Simulation summary

An Y–Y defect pair (Y_Zr–Y_Zr) in HfZrO4 (Pc, no. 7) (polar orthorhombic phase, Hf and Zr in alternate (001) planes, charge -1, spin 1/2, about C1 symmetry, nucleus: Hf with 7 O at 2.05 to 2.21 Å, 2.17 Å from the atom with the most spin) was studied in HSE06 hybrid DFT (remark: this charge is never the stable one; the isotropic part lacks core polarization), where its isotropic hyperfine coupling constant of ¹⁷⁷Hf equals -19.6 MHz and its axial part (A∥ − A_iso)/2 of the ¹⁷⁷Hf hyperfine tensor equals 0.66 MHz. the reaction Rh(CH2CHCHCH2)(Cp)* → Rh(CH2CHCHCH2)* + (Cp)* on Rh(111) precovered with 12.7 H per nm² (in-plane cell area 1.57 nm²) was studied in r2SCAN+rVV10//rev-vdW-DF2 (remark: the same calculation in rev-vdW-DF2 missed its lab check on clean surfaces' barriers; the slab's lower magnetic state isn't used; the top lies below the separated reactants or products), where its apparent activation energy relative to the gas-phase reactant equals -2.35 eV and its ΔΔE_TS (covered − clean, each vs. gas phase) equals 0.94 eV.